DFT results

W2IrPt in P4/mmm, No. 123 was studied in HSE06 (remark: doubtful), where its D(E) averaged from about 0.2 eV below to about 0.2 eV above EF equals 0.363 states/eV per atom and its ⟨vF⟩ equals 6.805 10⁵ m/s.

Pt3SSe2Te3 in P3m1, No. 156 was studied in LDA, where its D(E) averaged from about 0.2 eV below to about 0.2 eV above EF equals 0.342 states/eV per atom.

Within optPBE-vdW, CaYSeS in R3m is found to have a D(E) averaged from about 0.2 eV below to about 0.2 eV above EF of 0.373 states/eV per atom and a ⟨vF⟩ of 5.874 10⁵ m/s.

D022 NbAl3 (biaxially strained by -1.6% in the (110) plane) was studied in optB88-vdW, where its D(E) averaged from about 0.2 eV below to about 0.2 eV above EF equals 0.158 states/eV per atom, its ⟨vF⟩ equals 2.832 10⁵ m/s, its energy relative to the unstrained structure equals 8.206 meV atom⁻¹ and its ⟨σ∥⟩ (tension positive) equals -5.277 GPa.

LaTa2Ru3 in P4/mmm, No. 123 was studied in HISS, where its D(E) averaged from about 0.2 eV below to about 0.2 eV above EF equals 0.489 states/eV per atom.

Within r2SCAN, Ir2NiAgAl4 in Cmmm, No. 65 is found to have a D(E) averaged from about 0.2 eV below to about 0.2 eV above EF of 0.296 states/eV per atom.

Gd3ScO in Pm-3m, No. 221 was studied in PBEsol (remark: not the ground state), where its D(E) averaged from about 0.2 eV below to about 0.2 eV above EF equals 1.020 states/eV per atom, its spin polarization near the Fermi level equals -28.69 %, its G_Hill equals 39.78 GPa, its VRH Young's modulus equals 100.1 GPa, its C11 equals 107.8 GPa and its C12 equals 49.74 GPa.

rutile NbO2 in P42/mnm (on the lattice of MoO2) was studied in r2SCAN, where its D(E) averaged from about 0.2 eV below to about 0.2 eV above EF equals 0.774 states/eV per atom.

ZnNi2Si2 in I4/mmm, No. 139 was studied in SCAN, where its D(E) averaged from about 0.2 eV below to about 0.2 eV above EF equals 0.462 states/eV per atom.

Mo2Si in I4/mcm (+3.6% shear strain between [100] and [001]) was studied in LDA, where its D(E) averaged from about 0.2 eV below to about 0.2 eV above EF equals 0.801 states/eV per atom.

V2TaNbC4 in P2/m, No. 10 was studied in PBEsol, where its D(E) averaged from about 0.2 eV below to about 0.2 eV above EF equals 0.414 states/eV per atom, its G_Hill equals 225.4 GPa, its VRH Young's modulus equals 548.3 GPa, its polycrystalline Poisson's ratio ν (Hill average) equals 0.216, its polycrystalline longitudinal sound velocity equals 8.371 km/s and its aggregate shear-wave velocity VS equals 5.036 km/s.

TiTeH2 in R-3m, No. 166 (lattice parameters set to HfTeH2 values) was studied in LDA, where its D(E) averaged from about 0.2 eV below to about 0.2 eV above EF equals 0.199 states/eV per atom.

BaSrZn in P4/mmm, No. 123 was studied in LDA, where its D(E) averaged from about 0.2 eV below to about 0.2 eV above EF equals 0.876 states/eV per atom.

Within HSE06, MnFe2 in Cmcm (+1.2% biaxial strain in the (100) plane) is found to have a D(E) averaged from about 0.2 eV below to about 0.2 eV above EF of 0.753 states/eV per atom, an energy relative to the unstrained structure of 6.207 meV atom⁻¹ and a ⟨σ∥⟩ (tension positive) of 8.132 GPa.

Within LDA (VWN), RhNiZn2 in Fm-3m, No. 225 is found to have a D(E) averaged from about 0.2 eV below to about 0.2 eV above EF of 0.348 states/eV per atom and a ⟨vF⟩ of 5.469 10⁵ m/s.

Within LDA, AgCuSb in F-43m, No. 216 is found to have a D(E) averaged from about 0.2 eV below to about 0.2 eV above EF of 0.339 states/eV per atom and a ⟨vF⟩ of 9.916 10⁵ m/s.

Within PBEsol, In2GaAsBi2 in Cm, No. 8 (lattice parameters set to In2GaAsSb2 values) is found to have a D(E) averaged from about 0.2 eV below to about 0.2 eV above EF of 0.381 states/eV per atom.

Zr4GaC2S in P-6m2, No. 187 was studied in r2SCAN, where its D(E) averaged from about 0.2 eV below to about 0.2 eV above EF equals 0.246 states/eV per atom.

Within LDA, La2Fe2Al2C in C2/m (+0.8% biaxial strain in the (001) plane) is found to have a D(E) averaged from about 0.2 eV below to about 0.2 eV above EF of 0.725 states/eV per atom, an energy relative to the unstrained structure of 1.171 meV atom⁻¹ and a ⟨σ∥⟩ (tension positive) of 1.294 GPa.

Within MS-PBEl, CoNi2Al3 in P4/mmm is found to have a D(E) averaged from about 0.2 eV below to about 0.2 eV above EF of 0.418 states/eV per atom.

Zr4AgZn3 in P4/mmm, No. 123 was studied in PBEsol, where its D(E) averaged from about 0.2 eV below to about 0.2 eV above EF equals 0.556 states/eV per atom, its G_Hill equals 36.56 GPa, its VRH Young's modulus equals 99.42 GPa, its C11 equals 140.8 GPa, its C12 equals 101.4 GPa and its C13 equals 110.5 GPa.

Within r2SCAN, Mg2Sc2Au3Zn in P-4m2, No. 115 is found to have a D(E) averaged from about 0.2 eV below to about 0.2 eV above EF of 0.480 states/eV per atom.

Within LDA, Mo2O2IBr3 in P1, No. 1 (remark: doubtful: this method may have relaxed the cell to another structure than the given one) is found to have a D(E) averaged from about 0.2 eV below to about 0.2 eV above EF of 0.356 states/eV per atom and a maximum local spin moment of 0.000 μB.

In3AlAsSb3 in P3m1, No. 156 was studied in mBEEF, where its D(E) averaged from about 0.2 eV below to about 0.2 eV above EF equals 0.026 states/eV per atom.